r²SCAN+rVV10 run on lead bromide (PbBr2) (P63mc, hexagonal), nanosheet, 1 layer finished: ionization energy = 7.27 eV
GGA-PBEsol run on CaBe2Ge2 (P4/nmm), neutral Ge vacancy (5-fold site), 30-atom cell, from the pure elements finished: defect formation energy = 2.69 eV
r²SCAN run on ordered Ga0.4Al0.6As (Cm, monoclinic) finished: lattice constant a = 6.950 Å, lattice constant b = 4.012 Å, lattice constant c = 16.53 Å, density = 4.329 g/cm³, mean distance to the nearest neighbour = 2.455 Å, β of the conventional cell = 98.06 °
GGA-PBE run on ordered Sn0.5Si0.25Ge0.25S2 (C2, monoclinic) finished: hole mass (harmonic mean over directions) = 0.984 m_e, energy of mixing from SiGe3S8 and Sn3SiS8 in the C2 structure = -7.168 meV/atom
GGA-PBEsol run on hcp terbium finished: lattice constant a = 3.468 Å, lattice constant c = 5.579 Å, density = 9.083 g/cm³, mean distance to the nearest neighbour = 3.434 Å, shortest distance between two atoms = 3.434 Å; vs lab value: a = 3.599, c = 5.696 Å, density = 8.23 g/cm³ (hcp, 297 K)
LAK run on GeSSe (P3m1, trigonal) finished: calculated smallest direct gap = 0.758 eV
PBE+D3(BJ) run on AlCuI4 (C2/m, monoclinic), nanosheet, 1 layer finished: calculated smallest direct gap = 0.782 eV
GGA-PBEsol run on B2 FeCo finished: largest spin moment on one atom = 2.686 μB; vs lab value: ordered moment = 3.05 μB (ordered CsCl type, for Fe, approximate)
WC run on Bi3GaSc2 (P-6m2, hexagonal), neutral Bi vacancy (6-fold site), 24-atom cell finished: density of states within about 0.4 eV of the Fermi level = 0.629 states/eV per atom
revPBE run on Sr2CN2Cl2 (C2/m, monoclinic), (100) face, 14.3 Å film finished: surface energy = 0.64 J/m2
r²SCAN run on ZrHf2Se3Te3 (P3m1, trigonal), neutral Zr vacancy, 36-atom cell finished: density of states within about 0.4 eV of the Fermi level = 0.209 states/eV per atom
GGA-PBEsol run on ordered Hf0.5Zr0.5O2 (Pc, monoclinic), (010) face, 10.1 Å film finished: electron affinity = 3.63 eV
r²SCAN run on Co2MoB4 (Immm, orthorhombic), (001) face, 18.5 Å film finished: work function = 5.06 eV
GGA-PBEsol run on FeBi2ScO6 (R3, rhombohedral), Al-for-Fe substitution, 1 in 4 (remark: not the ground state) finished: substitution energy = -4.64 eV
GGA-PBE run on Ru, (0001) film, about 9 Å thick, with Fe for the outermost Ru finished: net moment = 1.19 μB/atom
GGA-PBE run on ordered Cd2Sn0.5Si0.5O4 (F-43m, cubic) finished: lattice constant a = 9.057 Å